SevenNet-l3i5 (machine-learned potential) gives W3CP in Cmcm, No. 63 (remark: doubtful: it relaxed to a cell whose proportions differ from the given one's by over 8%) a ΔE_f of -0.06 eV atom⁻¹.

DFT (PBEsol) predicts that NiNb2Se6 in C2/m, No. 12 (remark: doubtful: it includes the strain energy of another functional's geometry) has a ΔE_f of -0.65 eV atom⁻¹.